Simulation summary

tetragonal Al₅Cu₂Ni₂Rh [P4mm], +1% biaxial strain in the (001) plane; r²SCAN; out-of-plane strain normal to (001): -1.227 %
tetragonal FeSi₅ [I4/mcm], -2% biaxial strain in the (001) plane; r²SCAN; out-of-plane strain normal to (001): 0.832 %
LaAlO [P4/nmm], -1% biaxial strain in the (001) plane; r²SCAN; out-of-plane strain normal to (001): 0.541 %
Fe3CoMnNi [P4mm], +1.6% biaxial strain in the (001) plane; PBEsol; out-of-plane strain normal to (001): -2.510 %
tetragonal CrMo₈ [I4/mmm], -2% biaxial strain in the (001) plane; r²SCAN; out-of-plane strain normal to (001): 1.313 %
tetragonal AsCa₂PPbSn [P4mm], +2% biaxial strain in the (001) plane; r²SCAN; out-of-plane strain normal to (001): -0.785 %
RuRh2In3 [I4/mmm], +2.25% biaxial strain in the (001) plane; r²SCAN; out-of-plane strain normal to (001): -2.129 %
tetragonal Al₂HgPo₄ [I4̄], +2% biaxial strain in the (001) plane; HSE06; out-of-plane strain normal to (001): -2.286 %
tetragonal Co₂NiPt [P4/mmm], -1.6% biaxial strain in the (001) plane; PBEsol; out-of-plane strain normal to (001): 1.678 %
tetragonal AgCuGeTe₄Zn [I4̄], +2% biaxial strain in the (001) plane; r²SCAN; out-of-plane strain normal to (001): -2.516 %
InWN3 [Pmc21], +3% biaxial strain in the (001) plane; PBEsol; out-of-plane strain normal to (001): -3.003 %
tetragonal NbO₄Y [I4₁/a], -2% biaxial strain in the (001) plane; r²SCAN; out-of-plane strain normal to (001): 1.388 %